MoO2Cl adsorbed on O-precovered (8.9 nm⁻²) Si-terminated Mo3Si(110), cell cross-section 1.35 nm^2 by rev-vdW-DF2 (remark: the surface itself rearranges; the layer rearranges into a higher form than its reference, and a lower one may exist; the layer has a lower arrangement that the search missed) -> shortest bond from adsorbate Mo to surface Si 2.42 Å, shortest bond from adsorbate Mo to surface Mo 2.82 Å, shortest bond from adsorbate O to surface Si 1.70 Å, shortest bond from adsorbate O to surface Mo 2.20 Å, Mo-Cl bond length within the adsorbate 2.33 Å, longest Mo-O bond length within the adsorbate 1.98 Å
MoCl4 on Si-terminated tetragonal MoSi2(112) with 4.0 N(CH3)2 nm⁻² preadsorbed, cell cross-section 1.24 nm^2 by rev-vdW-DF2 (remark: the surface itself rearranges; a bond is so stretched that an adsorbate may be little more than its pieces; the layer rearranges into a higher form than its reference, and a lower one may exist; an adsorbed state may be short-lived) -> shortest bond from adsorbate Mo to surface Si 2.38 Å, shortest bond from adsorbate Mo to surface Mo 2.53 Å, shortest bond from adsorbate Cl to surface Si 2.17 Å, longest Mo-Cl bond length within the adsorbate 2.62 Å